First-principles data

[LAK on r2SCAN geometries] amorphous In-Ga-Zn-O (In:Ga:Zn = 3:2:1), O atom (bonded to 3 In and 1 Zn; 3.59 Å from the defect) at interstitial H (charge +1; as a hydroxyl; nearest metals Zn at 2.4 Å, Ga at 2.5 Å, In at 2.6 Å, In at 2.9 Å and Ga at 3.0 Å) (remark: such values missed their lab check; a learned potential made the glass): ¹⁷O quadrupole coupling C_Q (eQV_zz/h) = 3.10 MHz
[DFT (r2SCAN)] amorphous In-Ga-Zn-O (In:Ga:Zn = 5:1:3), Ga atom (neighbours O at 1.84, 1.85, 1.85 and 1.90 Å; nearest metal Zn at 2.99 Å), defect-free, melt-quenched sample 4 (remark: not checked against measurements; a learned potential made the glass): ΔE_B(Ga 1s, initial state) with respect to the pristine-film Ga average = -0.12 eV
[rev-vdW-DF2] reaction CO2* → CO* + O* on Ru(0001) precovered with 5.9 CO per nm², surface cell area 1.02 nm²: length of the breaking O-C bond in the transition state = 1.71 angstrom, imaginary frequency of the transition state (magnitude, rigid slab) = 435 cm-1, Q_ads^TS (Bader, net) = -0.85 e, ZPE correction to E_a,fwd = -0.04 eV
[optB88-vdW//rev-vdW-DF2] loss of one H atom from adsorbed CH3NH to the surface, forming CH3N* and H*, on Al-terminated Al3Ti(110) (remark: the same calculation in rev-vdW-DF2 missed its lab check): intrinsic activation energy of the surface step, from the adsorbed reactant = 0.87 eV
[DD-r2SCAN] alpha-quartz SiO2, yttrium-for-silicon substitution (YSi), most favourable atomic arrangement for each defect charge (remark: the supercell may bias an open shell's anisotropy; not checked against measurements): formation energy sensitivity to equibiaxial tensile strain in the (001) plane for the defect with charge 0, ∂E_form/∂ε = -114 meV/%, strain derivative of the defect formation energy for uniaxial stress along [100] (tensile strain positive), charge state 0, minimum over defect orientations = -93 meV/%, strain derivative of the defect formation energy for uniaxial stress along [100] (tensile strain positive), charge state 0, maximum over defect orientations = 31 meV/%
[PBEsol + Landauer transport] P at the Σ5 (310)[001] symmetric tilt grain boundary of Rh (fcc), at interstitial sites, 1.09 atoms nm⁻² of solute (remark: the same calculation in r2SCAN missed its lab check on pure metals' clean boundaries; may not be converged): change in specific resistance relative to the clean grain boundary = -0.029 fΩ m², AR = 0.514 fΩ m², mean probability of electron backscattering at the interface = 54.7 %, ballistic Landauer conductance per unit area = 1.064 ×10¹⁵ S/m²
[rev-vdW-DF2] uncoated Cu2O(111) substrate, ordered monolayer of the phosphonic acid C18H39O3P (R-PO(OH)2 → RPO3H* + H*, R = octadecyl, H* on a surface anion), surface density 3.23 molecules per nm², 1 in each cell (remark: not checked against measurements; a non-stoichiometric surface may be more stable; includes a rearrangement of the surface): ΔE_rxn per molecule (vs uncoated surface + gas, negative if favourable) = -3.54 eV, ΔE_rxn per unit area (vs uncoated surface + gas, negative if exothermic) = -11.4 eV/nm²
[DFT (PBEsol)] SiC (space group P6_3mc), 4H phase, sheared along [2-1-10] on (0001), remaining stresses zero: true shear stress τ at γ = 21% = 26.6 GPa, true shear stress τ at γ = 24.5% = 28.7 GPa, true shear stress τ at γ = 28% = 29.9 GPa, true shear stress τ at γ = 29.9% = 29.9 GPa, true shear stress τ at γ = 31.5% = 29.8 GPa, true shear stress τ at γ = 32.4% = 29.7 GPa